Simulation summary

According to rVV10, a sheet of Ag2HfCl6 in P-31m (1 layer) has a formation energy of -1.32 eV/atom.

According to PBEsol, a neutral Ag vacancy in calcium silver germanide CaAg2Ge2 in I4/mmm (simulation box of 25 atoms) has an electronic DOS in a window of about ±0.4 eV centered on the Fermi energy of 0.374 states/eV per atom.

At the mBEEF level, the intermetallic TaW(100) surface in P-1 (10.5-Å-thick slab) shows an E_vac − EF of 3.91 eV.

At the HSE06+D3 level, a two-dimensional structure of zirconium tungsten molybdenum sulfide ZrWMoS6 in Cm (number of layers: 1) shows a nearest-neighbor distance averaged over all atoms of 2.411 Å, a distance between the outermost atomic planes of 3.200 Å, a lattice constant a of 3.266 Å and a unit-cell parameter b of 17.11 Å.